Calculated properties

DFT (PBEsol) gives Cm₃CdO₄ (Pm3̄m) (remark: not the ground state) a formation energy of -2.25 eV/atom.
MACE-MPA-0 (machine-learned potential) gives NaLiMgZrSe4 (P2/m) a formation energy of -1.28 eV/atom.